{"compound": "Pnma GeS(001) on P2/c Lu2WO6(001)", "method": "r2SCAN+rVV10 with HSE06 band edges", "barrier height for holes going from GeS to Lu2WO6 [eV]": 3.11, "barrier height for electrons going from Lu2WO6 to GeS [eV]": 0.06}
{"compound": "P4/nmm BaHI(001)/Fm-3m GeTe(100) stack", "method": "r2SCAN+rVV10 with HSE06 band edges", "barrier height for holes going from BaHI to GeTe [eV]": -1.91, "barrier height for electrons going from GeTe to BaHI [eV]": 1.30}
{"compound": "F-43m GaN(110)/Fdd2 Ba3P4(100) stack", "method": "r2SCAN+rVV10 with HSE06 band edges", "barrier height for holes going from GaN to Ba3P4 [eV]": -1.62, "barrier height for electrons going from Ba3P4 to GaN [eV]": 0.32}
{"compound": "P63mc GaN(11-20)/Pa-3 FeS2(100) stack", "method": "r2SCAN+rVV10 with HSE06 band edges", "barrier height for holes going from GaN to FeS2 [eV]": -0.07, "barrier height for electrons going from FeS2 to GaN [eV]": 0.89}
{"compound": "Pnnm In4Se3(010) on Pc Ag2ZnSiS4(010)", "method": "r2SCAN+rVV10 with HSE06 band edges", "barrier height for holes going from In4Se3 to Ag2ZnSiS4 [eV]": 1.32, "barrier height for electrons going from Ag2ZnSiS4 to In4Se3 [eV]": -1.04}
{"compound": "I41/a BaWO4(001)/P-4m2 AlGaAs2(001) [zincblende (100)] stack", "method": "r2SCAN+rVV10 with HSE06 band edges", "barrier height for holes going from BaWO4 to AlGaAs2 [eV]": -4.29, "barrier height for electrons going from AlGaAs2 to BaWO4 [eV]": 0.17}
{"compound": "P41212 TeO2(110)/Fm-3m Mg2Ge(111) stack", "method": "r2SCAN+rVV10 with HSE06 band edges", "barrier height for holes going from TeO2 to Mg2Ge [eV]": -2.25, "barrier height for electrons going from Mg2Ge to TeO2 [eV]": 1.45}
{"compound": "P-4m2 InGaSb2(001) [zincblende (100)]/P-43n Ag3PO4(100) stack", "method": "r2SCAN+rVV10 with HSE06 band edges", "barrier height for holes going from InGaSb2 to Ag3PO4 [eV]": 1.73, "barrier height for electrons going from Ag3PO4 to InGaSb2 [eV]": 0.08}
{"compound": "Pnma ScAlO3(001)/F-43m SiC(110) stack", "method": "r2SCAN+rVV10 with HSE06 band edges", "barrier height for holes going from ScAlO3 to SiC [eV]": -2.96, "barrier height for electrons going from SiC to ScAlO3 [eV]": 1.35}
{"compound": "Fd-3m Si(100)/Fm-3m MgO(100) stack", "method": "r2SCAN+rVV10 with HSE06 band edges", "barrier height for holes going from Si to MgO [eV]": 3.17, "barrier height for electrons going from MgO to Si [eV]": -2.41}
{"compound": "P-4m2 Ga2AsP(112) [zincblende (110)] on I-42d CuGaSe2(110), fit 2", "method": "r2SCAN+rVV10 with HSE06 band edges", "remark": "not checked against measurements", "barrier height for holes going from Ga2AsP to CuGaSe2 [eV]": 0.14, "barrier height for electrons going from CuGaSe2 to Ga2AsP [eV]": 0.54}
{"compound": "P-62m CaAgP(10-10)/I4/mmm Cs2HgO2(001) stack", "method": "r2SCAN+rVV10 with HSE06 band edges", "barrier height for holes going from CaAgP to Cs2HgO2 [eV]": 3.31, "barrier height for electrons going from Cs2HgO2 to CaAgP [eV]": 0.04}
{"compound": "I4/mmm BaO2(001)/P63/m Si3N4(10-10) stack", "method": "r2SCAN+rVV10 with HSE06 band edges", "barrier height for holes going from BaO2 to Si3N4 [eV]": 0.04, "barrier height for electrons going from Si3N4 to BaO2 [eV]": -1.90}
{"compound": "C2/m Al2O3(100)/P63/mmc K3P(10-11) stack", "method": "r2SCAN+rVV10 with HSE06 band edges", "barrier height for holes going from Al2O3 to K3P [eV]": -3.64, "barrier height for electrons going from K3P to Al2O3 [eV]": 2.13}
{"compound": "Cmcm Ca3VN3(010) on P41212 SiO2(101)", "method": "r2SCAN+rVV10 with HSE06 band edges", "barrier height for holes going from Ca3VN3 to SiO2 [eV]": 4.70, "barrier height for electrons going from SiO2 to Ca3VN3 [eV]": -0.95}
{"compound": "F-43m GaAs(100)/I-42d ZnSnP2(100) stack, coincidence cell 2", "measured": "the interface of GaAs with ZnSnP2: valence band offset = 0.13 eV (in size, staggered gaps), conduction band offset = 0.03 eV (GaAs's edge is the higher, staggered gaps)", "method": "r2SCAN+rVV10 with HSE06 band edges", "remark": "not checked against measurements", "barrier height for holes going from GaAs to ZnSnP2 [eV]": 0.32, "barrier height for electrons going from ZnSnP2 to GaAs [eV]": -0.09}
{"compound": "R-3m B(11-20)/R-3c AlF3(11-20) stack", "method": "r2SCAN+rVV10 with HSE06 band edges", "barrier height for holes going from B to AlF3 [eV]": 8.30, "barrier height for electrons going from AlF3 to B [eV]": -0.40}
{"compound": "Pnma SrCaSn(100)/P63/mmc GaS(0001) stack", "method": "r2SCAN+rVV10 with HSE06 band edges", "barrier height for holes going from SrCaSn to GaS [eV]": 1.98, "barrier height for electrons going from GaS to SrCaSn [eV]": 0.32}
{"compound": "P-4m2 Ga2AsP(001) [zincblende (100)]/Cmc21 K2Se3(010) stack", "method": "r2SCAN+rVV10 with HSE06 band edges", "barrier height for holes going from Ga2AsP to K2Se3 [eV]": 0.36, "barrier height for electrons going from K2Se3 to Ga2AsP [eV]": 0.64}
{"compound": "P-4m2 AlInP2(001) [zincblende (100)]/I-42d MgGeP2(001) stack, coincidence cell 2", "method": "DFT-HSE06", "remark": "not checked against measurements", "barrier height for holes going from AlInP2 to MgGeP2 [eV]": 0.01, "barrier height for electrons going from MgGeP2 to AlInP2 [eV]": 0.11}
{"compound": "Fm-3m Na2O(110) on I-4 Cu2ZnSnSe4(100)", "method": "r2SCAN+rVV10 with HSE06 band edges", "barrier height for holes going from Na2O to Cu2ZnSnSe4 [eV]": -1.11, "barrier height for electrons going from Cu2ZnSnSe4 to Na2O [eV]": 1.72}
{"compound": "I-42d CdSnP2(110) on I-42d MgGeAs2(110)", "method": "r2SCAN+rVV10 with dielectric-dependent hybrid r2SCAN band edges", "remark": "not checked against measurements", "barrier height for holes going from CdSnP2 to MgGeAs2 [eV]": 0.04, "barrier height for electrons going from MgGeAs2 to CdSnP2 [eV]": -0.35}
{"compound": "R-3m Sr3V2O8(0001)/P-4m2 AlInP2(100) [zincblende (110)] stack", "method": "r2SCAN+rVV10 with HSE06 band edges", "barrier height for holes going from Sr3V2O8 to AlInP2 [eV]": -2.44, "barrier height for electrons going from AlInP2 to Sr3V2O8 [eV]": 0.60}
{"compound": "Pnma BeAl2O4(100)/P63/mmc MoS2(0001) stack", "method": "r2SCAN+rVV10 with HSE06 band edges", "barrier height for holes going from BeAl2O4 to MoS2 [eV]": -0.82, "barrier height for electrons going from MoS2 to BeAl2O4 [eV]": 6.14}
{"compound": "Pmc21 ScAlN2(010) [wurtzite (10-10)]/Pna21 MgSiN2(100) stack", "method": "r2SCAN+rVV10 with HSE06 band edges", "barrier height for holes going from ScAlN2 to MgSiN2 [eV]": -0.03, "barrier height for electrons going from MgSiN2 to ScAlN2 [eV]": -1.41}
{"compound": "P-6c2 BaTiSi3O9(0001) on P3121 BaZnO2(10-10)", "method": "r2SCAN+rVV10 with HSE06 band edges", "barrier height for holes going from BaTiSi3O9 to BaZnO2 [eV]": -1.10, "barrier height for electrons going from BaZnO2 to BaTiSi3O9 [eV]": -0.01}
{"compound": "P-3m1 AgScSe2(10-10)/Fm-3m Li2O(111) stack", "method": "r2SCAN+rVV10 with HSE06 band edges", "barrier height for holes going from AgScSe2 to Li2O [eV]": -0.20, "barrier height for electrons going from Li2O to AgScSe2 [eV]": -5.51}
{"compound": "Pm-3m ScF3(100) on Fd-3m Co3O4(100)", "method": "r2SCAN+rVV10 with HSE06 band edges", "barrier height for holes going from ScF3 to Co3O4 [eV]": -2.62, "barrier height for electrons going from Co3O4 to ScF3 [eV]": 2.97}
{"compound": "R-3c Al2O3(01-12)/F-43m BAs(110) stack", "method": "r2SCAN+rVV10 with HSE06 band edges", "barrier height for holes going from Al2O3 to BAs [eV]": -4.54, "barrier height for electrons going from BAs to Al2O3 [eV]": 1.90}
{"compound": "P-4m2 AlInAs2(001) [zincblende (100)] on C2/c Li3TaO4(001)", "method": "r2SCAN+rVV10 with HSE06 band edges", "barrier height for holes going from AlInAs2 to Li3TaO4 [eV]": 3.17, "barrier height for electrons going from Li3TaO4 to AlInAs2 [eV]": -1.59}
{"compound": "C2/m CuNbO3(110)/I41/a ZrGeO4(112) stack", "method": "r2SCAN+rVV10 with HSE06 band edges", "barrier height for holes going from CuNbO3 to ZrGeO4 [eV]": 2.07, "barrier height for electrons going from ZrGeO4 to CuNbO3 [eV]": -1.51}
{"compound": "I-42d CdSnAs2(110)/I-42d CuAlTe2(110) stack", "method": "r2SCAN+rVV10 with dielectric-dependent hybrid r2SCAN band edges", "remark": "not checked against measurements", "barrier height for holes going from CdSnAs2 to CuAlTe2 [eV]": 0.14, "barrier height for electrons going from CuAlTe2 to CdSnAs2 [eV]": -1.91}